compound, symmetry, method, states at the Fermi level [per eV per atom]
PdMgSc, "Cmcm, No. 63", r2SCAN, 0.68
Mn2MgC, "P6_3/mmc, No. 194", r2SCAN, 0.42